rhombohedral Bi2Te3 (space group R-3m), start: r²SCAN
functional: GW (G0W0 from r2SCAN)
theoretical energy gap: 0.89 eV
observed: band gap 0.15 eV (0 K)

kalsilite (KAlSiO4) (space group P63)
functional: DD-RSH-CAM
theoretical energy gap: 9.32 eV

chalcopyrite-ordered Ga₂SbAs
functional: HSE06
theoretical energy gap: 1.07 eV
observed: GaAs0.5Sb0.5 (alloy, F-43m): band gap 0.81 eV

Ag1 As2 Pb1 S5 Tl1 (space group P-1)
functional: G0W0 with spin-orbit coupling
theoretical energy gap: 2.17 eV

In8SnSi7O28 (space group Cm)
functional: B3LYP
theoretical energy gap: 4.47 eV

chalcopyrite AgAlSe₂
functional: DD-r2SCANH with spin-orbit coupling
theoretical energy gap: 2.71 eV
observed: band gap 2.55 eV (chalcopyrite)

SnSiSe2 (space group Pmc21)
functional: HSE06
theoretical energy gap: 0.73 eV

Ga1 In1 Mg1 Te4 (space group I-4)
functional: r²SCAN
theoretical energy gap: 1.81 eV

Ca4 S5 Sn1 (space group I4/mmm)
functional: HSE06
theoretical energy gap: 0.71 eV

Al2 As3 In1 (space group Cc)
functional: HSE06
theoretical energy gap: 2.06 eV

Bi2 O5 Ti1 (space group Cmc2₁)
functional: r2SCAN+rVV10
theoretical energy gap: 3.14 eV

Cd4 Cu7 Ge1 (space group P-1)
functional: r²SCAN
theoretical energy gap: 0.00 eV

Mg1 O5 Zr2 (space group Cmcm)
functional: HSE06
theoretical energy gap: 6.03 eV

Cd1 K2 O4 Sn1 (space group P2/c)
functional: DD-RSH-CAM with spin-orbit coupling
theoretical energy gap: 4.89 eV

Cu2 Hg1 Se2 Sn1 Te2 (space group Fmm2)
functional: HSE06
theoretical energy gap: 0.17 eV

Ga2 Ta3 (space group P4₁32)
functional: r²SCAN
theoretical energy gap: 0.00 eV

Al8 Cu16 In7 S16 Sc1 Se16 (space group P1)
functional: r2SCANh
theoretical energy gap: 1.77 eV

Sc6 Se5 Si1 (space group C2/m)
functional: HSE06
theoretical energy gap: 0.00 eV

double perovskite Sr₂CdWO₆ (space group P2₁/c)
functional: HSE06
theoretical energy gap: 4.69 eV

Hf2 Se3 (space group Cc)
functional: r2SCAN+rVV10
theoretical energy gap: 0.00 eV

C16 Cu1 Ta8 Zr16 (space group P-1), no spin
functional: r²SCAN
theoretical energy gap: 0.00 eV

F3 Sc1 (space group P6/mmm)
functional: HSE06
theoretical energy gap: 8.84 eV

Ga2 Pb1 Se2 Te2 (space group Pccn), no spin
functional: HSEsol
theoretical energy gap: 1.84 eV

Nb4 O15 Ra5 (space group P-3m1)
functional: DD-r2SCANH with spin-orbit coupling
theoretical energy gap: 4.85 eV

defect chalcopyrite ZnGa₂S₄
functional: HSE06
theoretical energy gap: 3.59 eV

Ca1 Cl3 Tl1 (space group Cmcm)
functional: HSE06
theoretical energy gap: 5.13 eV

Nb1 O5 P1 (space group P4/n)
functional: DD-r2SCANH with spin-orbit coupling
theoretical energy gap: 6.18 eV

Hg4 S3 Se1 (space group C2)
functional: HSE06
theoretical energy gap: 2.32 eV

Cl5 Dy3 S2 (space group Pnma)
functional: HSE06
remark: 4f levels left out
theoretical energy gap: 4.33 eV

Cu1 Er1 Ni1 (space group Imma)
functional: r²SCAN
remark: 4f levels left out
theoretical energy gap: 0.00 eV

Cs1 Mo6 Te7 (space group R-3)
functional: r2SCAN+rVV10
theoretical energy gap: 0.00 eV

Cu16Al15AsSe16S16 (space group C2)
functional: r2SCANh
theoretical energy gap: 2.00 eV